Calculated properties

Ca2SCl2 [R-3m], sheet, 1 layer
functional: r2SCAN+D3(BJ)
E_vac − E_CBM: 3.20 eV

MgCuP [P63mc], (11-20) surface, 9.9 Å film
functional: r2SCAN
remark: doubtful: the cells may differ in a second way, such as a distortion that only some of them made, so their differences needn't come from the stated change
E_vac − E_CBM: 3.09 eV